gas-phase dissociative ionization e⁻ + AsH2(NEt2) → AsH2⁺ + NEt2 + 2 e⁻ by r2SCAN-D4//ωB97X-D3(BJ) (remark: not checked against measurements) → thermochemical threshold energy at 0 K 11.62 eV
Si0.5Ge0.5(100), with OH on each dimer's Si and H on its Ge, on alternate sides of the row, etch step (*Ge)2(*GeH)Si(OH) + HF(g) + H2O(g) → (*Ge)2(*GeH)SiF + H2O(g) + H2O(g) (HF replacing OH, with H2O as the proton's relay), at the Si that starts bonded to O at 1.66, Ge at 2.39, Ge at 2.39 and Ge at 2.46 Å, whose 1.66 Å bond breaks, 1.22 nm² cell by r2SCAN+rVV10 (remark: one random arrangement of the alloy; the saddle covers only part of the step; so low a frequency is only rough) → lower bound on the transition state's imaginary frequency 125 cm-1
the gas-phase dissociation SeOCl → SeO + Cl by ωB97M-V//ωB97X-D3(BJ) (remark: not checked against measurements) → bond dissociation energy at 0 K 2.29 eV
rearranged form of fluorinated β-Ga2O3(010), with terminal F and bridging F, after adsorbing 1.5 HF per nm², reaction HF(g) → HF(surface, split or whole), 1.37 nm² cell by r2SCAN+rVV10 (remark: not checked against measurements; a rebuilt layer, which a real surface needn't reach) → mean reaction energy (from zero up to this coverage) -1.08 eV, mean reaction energy (from 0.7 per nm² up to this coverage) -1.08 eV
La-doped wurtzite GaN with La on 16.7% of cation sites, stress-free, one quasi-random Ga40La8N48 cell by r2SCAN+rVV10 → mean Born effective charge of Ga (perpendicular to c) 2.69 e, mean Born effective charge of Ga (along c) 2.79 e, mean Born effective charge of La (perpendicular to c) 3.88 e, mean Born effective charge of La (along c) 4.08 e, mean Born effective charge of N (perpendicular to c) -2.89 e, mean Born effective charge of N (along c) -3.00 e
α-cristobalite SiO2(101) with 4.9 Si-H per nm², etch step (*O)3SiH + H2O(g) → (*O)3Si(OH) + H2(g) (H2O replacing H), 1.63 nm² cell by transition-state theory on rev-vdW-DF2//r2SCAN+rVV10 (remark: r2SCAN+rVV10 missed its lab check on barriers) → log10 of the rate of crossing the barrier in s⁻¹ (from the gas at 1 Torr, per free site, 25 °C) -19.6, log10 of the rate of crossing the barrier in s⁻¹ (from the gas at 1 Torr, per free site, 250 °C) -10.3, log10 of the rate of crossing the barrier in s⁻¹ (from the gas at 1 Torr, per free site, 600 °C) -5.2, log10 of the rate constant of crossing the barrier in s⁻¹ (from the adsorbed state, 25 °C) -13.3, log10 of the rate constant of crossing the barrier in s⁻¹ (from the adsorbed state, 250 °C) -2.9
4H-SiC, Cr_C, 4H polytype, quasi-cubic (k) C site, charge +1, 3 unpaired electrons, Cr relaxed off the site, like an interstitial beside a vacancy, no free-carrier scattering, averaged over directions by PBEsol (partly with r2SCAN force constants) + T-matrix and Boltzmann transport (remark: the same calculation in r2SCAN missed its lab check on dopants that give free carriers; the defect's scattering is probably a little low; leaves out scattering by the defect's spin or reorientation; from a small supercell, whose images affect the defect strongly) → threshold defect concentration (lowering the lattice thermal conductivity at 300 K by 10%) 1.7e+18 cm⁻³, threshold defect concentration (lowering the lattice thermal conductivity at 300 K by 50%) 2.9e+19 cm⁻³
one N dopant at a first-layer Nb lattice site of the Nb(110) slab, N relaxes off the site by r2SCAN+rVV10 on rescaled rev-vdW-DF2 geometries (remark: the same calculation in rev-vdW-DF2 missed its lab check on pure metals) → substitution energy (N taken from gaseous NH3 minus 3/2 H2, Nb returned to solid Nb) -0.57 eV, segregation energy (from the like site 4.6 Å deep, negative if this site is favored) -1.27 eV
an O vacancy near the interface of amorphous Al2O3 on amorphous InGaZn4O7, 0.4 Å into the amorphous Al2O3 from interface 2, total charge +2, reaction: H in the O vacancy + H on a nearby anion → the vacancy + H2 by HSE06 (remark: one path at one site in one model; more than one step, with one saddle converged; not checked against measurements) → forward barrier 0.88 eV, reverse barrier 0.12 eV
single gas-phase pair of neutral C and Cl atoms, lowest electronic state found, spin-unrestricted by scalar-relativistic Hartree-Fock (remark: unlike r2SCAN's) → net number of unpaired spins (0.25 Å apart) 3
clean Cu(111), intact adsorbed NO, coverage 1.14 per nm² by r2SCAN on r2SCAN+rVV10 geometries → work function with the adsorbate 5.08 eV
F solute at an asymmetric Σ75 (3 -4 0)/(2 -11 10) boundary (θ = 52.2°) in BCC Mo, lowest arrangement found, 1.34 solute atoms per nm² by RPBE (remark: not checked against measurements) → segregation energy from its most stable site in bulk Mo (negative if bound) (mean per solute atom) -2.91 eV